Calculated properties

When a SnSSe (S-Sn-Se from the bottom) on PtSe2 bilayer sliding from AbC AbC to AbC BcA stacking (sites lettered from the bottom, anions in capitals, strained to a common lattice) is calculated with LDA (remark: not checked against measurements; rough, as the gap is nearly or fully closed; the LDA lacks long-range dispersion), the interlayer binding energy (AbC AbC stacking) is 15.90 meV/Å^2.

We ran r2SCAN+rVV10//rev-vdW-DF2 on adsorbed CCHCHO on Pt(111) (remark: the same calculation in rev-vdW-DF2 missed its lab check) and found that its ΔE_f (vs. CH4(g), H2O(g), H2(g)) is 3.81 eV.

When the V_Ni–Ar complex in Ni2Al3 [No. 164] (Ar next to 6 Al and 1 Ni, host Al displaced off the lattice sites) is calculated with r2SCAN (remark: rough, from a coarse k-mesh), the relaxation volume ΔV_rel is 15.0 Å3.

We ran PBE0-D3(BJ)//ωB97X-D3(BJ) on the gas-phase ion-pair formation e⁻ + MgCp(SiH3) → Mg(SiH3)⁺ + Cp⁻ + e⁻ (remark: not checked against measurements) and found that its minimum energy thermochemically required for the reaction at 0 K is 8.33 eV.